formula  case  functional  remark  result
CH3F adsorbed on Co/Si-terminated CoSi(100)  -  optB88-vdW//rev-vdW-DF2  the same calculation in rev-vdW-DF2 missed its lab check on binding energies  G_ads (harmonic), 10 Pa, 200 °C 0.66 eV; G_ads (harmonic), 10 Pa, 300 °C 0.86 eV; G_ads (harmonic), 10 Pa, 400 °C 1.06 eV
otherwise adsorbate-free AlN(10-10) surface  reaction H* + H* → H2(g) (recombinative desorption) at two top atoms that surface each other across a trough (Al-H and N-H), in-plane supercell area 1.23 nm²  transition-state theory on rev-vdW-DF2//r2SCAN+rVV10  r2SCAN+rVV10 missed its lab check on barriers; the products lie above the transition state  common logarithm of the reaction rate constant over the barrier (s⁻¹) at T = 1100 °C 9.3; common logarithm of the reaction rate constant over the barrier (s⁻¹) at T = 1350 °C 9.9; common logarithm of the reaction rate constant over the barrier (s⁻¹) at T = 1600 °C 10.3